{"formula": "ordered Hf0.25Zr0.75O2", "sg": "Amm2", "case": "neutral missing zirconium atom (V_Zr) (site 1 of 2), 24-atom host supercell", "xc": "DFT-PBEsol", "average outward relaxation of the first-neighbor shell around the defect [Å]": 0.058, "largest atomic shift in the host crystal [Å]": 0.298}
{"formula": "SrFe2P4O14", "sg": "P-1", "case": "neutral iron on the phosphorus site (Fe_P) (site 2 of 2), 42-atom host supercell", "xc": "DFT-PBE", "remark": "not the ground state", "average outward relaxation of the first-neighbor shell around the defect [Å]": 0.144, "largest atomic shift in the host crystal [Å]": 0.505}
{"formula": "Zr3CN2", "sg": "I4/mmm", "case": "neutral Zr vacancy (next to 1 C and 5 N), 30-atom cell", "xc": "DFT-r2SCAN", "average outward relaxation of the first-neighbor shell around the defect [Å]": 0.140, "largest atomic shift in the host crystal [Å]": 0.146}
{"formula": "Ga2AlPAs2", "sg": "P3m1", "case": "neutral Al-on-As antisite (next to 3 Al and 1 Ga), 24-atom cell", "xc": "DFT-PBE", "average outward relaxation of the first-neighbor shell around the defect [Å]": 0.073, "largest atomic shift in the host crystal [Å]": 0.097}
{"formula": "ordered CsI0.75Br0.25", "sg": "Im-3m", "case": "neutral iodine on the bromine site (I_Br), 32-atom host supercell", "xc": "DFT-PBE", "average outward relaxation of the first-neighbor shell around the defect [Å]": 0.070, "largest atomic shift in the host crystal [Å]": 0.070}
{"formula": "In3NPAs", "sg": "P3m1", "case": "neutral missing indium atom (V_In) (next to 1 As and 3 P), 36-atom host supercell", "xc": "DFT-PBE", "average outward relaxation of the first-neighbor shell around the defect [Å]": -0.390, "largest atomic shift in the host crystal [Å]": 0.463}
{"formula": "ordered In0.5Ga0.5N", "sg": "P3m1", "case": "neutral nitrogen on the gallium site (N_Ga), 36-atom host supercell", "xc": "DFT-PBEsol", "average outward relaxation of the first-neighbor shell around the defect [Å]": 0.108, "largest atomic shift in the host crystal [Å]": 0.321}
{"formula": "Al3Sn", "sg": "I4/mmm", "case": "neutral missing tin atom (V_Sn), 32-atom host supercell", "xc": "DFT-r2SCAN", "average outward relaxation of the first-neighbor shell around the defect [Å]": -0.208, "largest atomic shift in the host crystal [Å]": 1.151}
{"formula": "Ta5NbN6", "sg": "Pm", "case": "neutral missing nitrogen atom (V_N) (site 6 of 6), 24-atom host supercell", "xc": "DFT-r2SCAN", "average outward relaxation of the first-neighbor shell around the defect [Å]": -0.007, "largest atomic shift in the host crystal [Å]": 0.084}
{"formula": "InGa2AlSb4", "sg": "Pmm2", "case": "neutral indium on the gallium site (In_Ga) (site 2 of 2), 32-atom host supercell", "xc": "DFT-PBEsol", "average outward relaxation of the first-neighbor shell around the defect [Å]": 0.122, "largest atomic shift in the host crystal [Å]": 0.123}
{"formula": "BaSrMgTeO6", "sg": "F-43m", "case": "neutral missing magnesium atom (V_Mg), 40-atom host supercell", "xc": "DFT-PBEsol", "average outward relaxation of the first-neighbor shell around the defect [Å]": 0.047, "largest atomic shift in the host crystal [Å]": 0.170}
{"formula": "GaScO3", "sg": "Cm", "case": "neutral missing oxygen atom (V_O) (next to 1 Ga and 2 Sc), 30-atom host supercell", "xc": "DFT-PBE", "average outward relaxation of the first-neighbor shell around the defect [Å]": -0.175, "largest atomic shift in the host crystal [Å]": 0.260}
{"formula": "Sc4HfZrO10", "sg": "Pm", "case": "neutral O vacancy (next to 2 Sc and 1 Zr), 32-atom cell", "xc": "DFT-PBEsol", "average outward relaxation of the first-neighbor shell around the defect [Å]": 0.023, "largest atomic shift in the host crystal [Å]": 0.107}
{"formula": "Ga5AlSb6", "sg": "P3m1", "case": "neutral missing antimony atom (V_Sb) (site 4 of 6), 36-atom host supercell", "xc": "DFT-PBE", "average outward relaxation of the first-neighbor shell around the defect [Å]": -0.097, "largest atomic shift in the host crystal [Å]": 0.931}
{"formula": "alpha-AlF3", "sg": "R-3c", "case": "neutral F vacancy, 32-atom cell", "xc": "DFT-PBEsol", "average outward relaxation of the first-neighbor shell around the defect [Å]": -0.032, "largest atomic shift in the host crystal [Å]": 0.068}
{"formula": "ZrBeSi", "sg": "P6_3/mmc", "case": "neutral beryllium on the silicon site (Be_Si), 24-atom host supercell", "xc": "DFT-PBEsol", "average outward relaxation of the first-neighbor shell around the defect [Å]": -0.070, "largest atomic shift in the host crystal [Å]": 0.070}
{"formula": "Zn7S4Se2Te", "sg": "R3m", "case": "neutral missing sulfur atom (V_S) (site 3 of 4), 42-atom host supercell", "xc": "DFT-r2SCAN", "average outward relaxation of the first-neighbor shell around the defect [Å]": -0.204, "largest atomic shift in the host crystal [Å]": 0.696}
{"formula": "Sc3GaAl4N8", "sg": "R-3m", "case": "neutral missing nitrogen atom (V_N) (next to 3 Al and 3 Sc), 32-atom host supercell", "xc": "DFT-PBE", "average outward relaxation of the first-neighbor shell around the defect [Å]": 0.051, "largest atomic shift in the host crystal [Å]": 0.074}
{"formula": "Sn2Ge3Si7", "sg": "P3m1", "case": "neutral missing germanium atom (V_Ge) (site 2 of 3), 36-atom host supercell", "xc": "DFT-r2SCAN", "average outward relaxation of the first-neighbor shell around the defect [Å]": -0.155, "largest atomic shift in the host crystal [Å]": 0.373}
{"formula": "Ta2W3Ge5Si5", "sg": "Cm", "case": "neutral missing silicon atom (V_Si) (next to 1 Ge, 4 Si, 4 Ta and 1 W), 45-atom host supercell", "xc": "DFT-PBEsol", "average outward relaxation of the first-neighbor shell around the defect [Å]": 0.002, "largest atomic shift in the host crystal [Å]": 0.088}
{"formula": "SnCSi14", "sg": "P-42m", "case": "neutral Si vacancy (site 5 of 5), 32-atom cell", "xc": "DFT-PBEsol", "average outward relaxation of the first-neighbor shell around the defect [Å]": -0.332, "largest atomic shift in the host crystal [Å]": 0.450}
{"formula": "In2Al3P5", "sg": "Cm", "case": "neutral P vacancy (site 4 of 5), 30-atom cell", "xc": "DFT-PBEsol", "average outward relaxation of the first-neighbor shell around the defect [Å]": -0.296, "largest atomic shift in the host crystal [Å]": 0.415}
{"formula": "TaW2SnSe3S5", "sg": "P3m1", "case": "neutral missing selenium atom (V_Se) (next to 3 Ta), 48-atom host supercell", "xc": "PBE+D3(BJ)", "average outward relaxation of the first-neighbor shell around the defect [Å]": 0.160, "largest atomic shift in the host crystal [Å]": 0.371}
{"formula": "vanadium nitride (VN)", "sg": "P6_3/mmc", "case": "neutral missing vanadium atom (Va_V) (site 1 of 2), 32-atom host supercell", "xc": "DFT-PBE", "average outward relaxation of the first-neighbor shell around the defect [Å]": 0.087, "largest atomic shift in the host crystal [Å]": 0.165}
{"formula": "SnSi5C4Ge2", "sg": "P3m1", "case": "neutral silicon on the germanium site (Si_Ge) (3-fold site), 36-atom host supercell", "xc": "DFT-PBE", "average outward relaxation of the first-neighbor shell around the defect [Å]": -0.041, "largest atomic shift in the host crystal [Å]": 0.050}
{"formula": "MgZnSe2", "sg": "R3m", "case": "neutral Mg-on-Zn antisite, 28-atom cell", "xc": "DFT-PBEsol", "average outward relaxation of the first-neighbor shell around the defect [Å]": 0.098, "largest atomic shift in the host crystal [Å]": 0.098}
{"formula": "wurtzite-derived magnesium germanium nitride", "case": "neutral missing nitrogen atom (V_N) (site 1 of 2), 32-atom host supercell", "xc": "DFT (LDA)", "average outward relaxation of the first-neighbor shell around the defect [Å]": -0.021, "largest atomic shift in the host crystal [Å]": 0.113}
{"formula": "GaAlO3", "sg": "R32", "case": "neutral missing aluminum atom (V_Al), 40-atom host supercell", "xc": "DFT-PBEsol", "average outward relaxation of the first-neighbor shell around the defect [Å]": 0.173, "largest atomic shift in the host crystal [Å]": 0.217}
{"formula": "Li2Ga2SiGe", "sg": "P-4m2", "case": "neutral germanium on the gallium site (Ge_Ga), 24-atom host supercell", "xc": "DFT-r2SCAN", "average outward relaxation of the first-neighbor shell around the defect [Å]": 0.038, "largest atomic shift in the host crystal [Å]": 0.053}
{"formula": "strontium gallium tantalate (Sr2GaTaO6)", "sg": "I4/m", "case": "neutral missing oxygen atom (V_O) (4-fold site), 30-atom host supercell", "xc": "DFT-PBEsol", "average outward relaxation of the first-neighbor shell around the defect [Å]": -0.241, "largest atomic shift in the host crystal [Å]": 0.513}
{"formula": "ordered InP0.6As0.4", "sg": "Cm", "case": "neutral missing phosphorus atom (V_P) (site 2 of 3), 30-atom host supercell", "xc": "DFT-r2SCAN", "average outward relaxation of the first-neighbor shell around the defect [Å]": -0.237, "largest atomic shift in the host crystal [Å]": 0.319}
{"formula": "In7Bi", "sg": "P-6m2", "case": "neutral In vacancy (site 3 of 3), 24-atom cell", "xc": "DFT-PBEsol", "average outward relaxation of the first-neighbor shell around the defect [Å]": -0.033, "largest atomic shift in the host crystal [Å]": 0.049}